First-principles data

[PET-OMAD-S (machine-learned potential)] ordered Sn0.25Si0.75 (P-4m2), on the lattice of GeSi3: shear modulus (Hill average) = 27.02 GPa, Young's modulus (Hill average) = 75.35 GPa, elastic constant C11 = 171.8 GPa, elastic constant C12 = 84.53 GPa, elastic constant C13 = 102.9 GPa, elastic constant C33 = 145.5 GPa